Q: What does rev-vdW-DF2 give for substitutional In at the Ti site 3.1 Å below the Si/Ti-terminated TiSi(210) surface (axes b < c < a)?
A: The height of In relative to the top atomic plane of the clean surface is -2.65 Å, the off-centre displacement of the indium atom is 0.50 Å, the In–Si nearest-neighbour distance is 2.67 Å, the In–Ti nearest-neighbour distance is 2.80 Å, the q_Bader(In) is 0.20 e and the maximal displacement magnitude among host atoms is 0.61 Å.